Simulation summary

DFT (PBE) predicts that As12Fe6La6P5 in Fmm2 has a largest atomic spin magnetic moment of 1.560 μ_B.

rSCAN predicts that Cl2CoF2Fe in Cmmm has a largest atomic spin magnetic moment of 3.626 μ_B.

DFT (PBE) predicts that Mn8PdSb4Si2 in I-42m has a largest atomic spin magnetic moment of 2.520 μ_B.

DFT (PBEsol) gives O8Ti3V in C2/m (uniaxially strained by -1.5% along [010]) a largest atomic spin magnetic moment of 0.655 μ_B, a strain energy of 2.797 meV/atom and a σ (uniaxial, tension positive) of -5.921 GPa.

DFT (r2SCAN) predicts that CrO3Tl3 in I-43m has a largest atomic spin magnetic moment of 2.720 μ_B.

DFT (PBE) predicts that Ca3Cu7NiSn4 in P63mc has a largest atomic spin magnetic moment of 0.000 μ_B.

rVV10 predicts that CdCl4Ni in C2/m (uniaxially strained by -1.2% along [010]) has a largest atomic spin magnetic moment of 1.494 μ_B, a strain energy of 0.628 meV/atom and a σ (uniaxial, tension positive) of -0.750 GPa.

DFT (r2SCAN) predicts that Nb2O9Sr3V in P-3m1 has a largest atomic spin magnetic moment of 2.230 μ_B.

PBE+U predicts that F7KMn2Rb2 in I4/mmm has a largest atomic spin magnetic moment of 4.660 μ_B.

As measured, MnTe (NiAs type, P63/mmc) has an ordered moment of 5 μB (for Mn). DFT (r2SCAN) gives MnTe in Cmc21 a largest atomic spin magnetic moment of 4.264 μ_B.

DFT (PBE) predicts that LiFeTiO4 in C2 has a largest atomic spin magnetic moment of 3.694 μ_B.

DFT (r2SCAN) gives CoLi2MnO3 in P212121 a largest atomic spin magnetic moment of 4.340 μ_B.

PBE+U gives B5Eu2Os3 in C2 a largest atomic spin magnetic moment of 6.700 μ_B.

DFT (r2SCAN) gives AlBi2FeO6 in P4/mmm (P = 6 GPa) (remark: doubtful) a largest atomic spin magnetic moment of 2.034 μ_B.

SCAN gives YFO in P63/mmc (+1.5% isotropic strain within the (0001) plane) (remark: not the ground state) a largest atomic spin magnetic moment of 4.125 μ_B.

DFT (PBEsol) gives CrFeO3 in R3c (+2% isotropic strain within the (0001) plane) a largest atomic spin magnetic moment of 3.623 μ_B.